DFT results

Q: What does r2SCAN+rVV10 give for Nd₂NCl₂ (P3̄m1)?
A: The crystal density is 5.44 g cm⁻³, the decomposition energy ΔE_d (compound minus competing phases) is 43 meV atom⁻¹ and the N(E_F) is 0.26 per eV per atom.